Computed values

1. Ta2VSi2Ge (space group Cmmm, no. 65): AM05 density of states within about 0.2 eV of the Fermi level 0.534 states/eV per atom
2. CaSn2Sb (space group P4/mmm, no. 123), (001) plane strained biaxially by -4.5%: r²SCAN+D3(BJ) density of states within about 0.2 eV of the Fermi level 0.455 states/eV per atom, mean in-plane stress, positive in tension -3.403 GPa
3. Sn2Au4SbBi (space group I4/mmm, no. 139): WC (remark: doubtful) density of states within about 0.2 eV of the Fermi level 0.521 states/eV per atom
4. BaSi2 (space group P6/mmm, no. 191): AM05 density of states within about 0.2 eV of the Fermi level 0.582 states/eV per atom, mean Fermi velocity 5.530 10⁵ m/s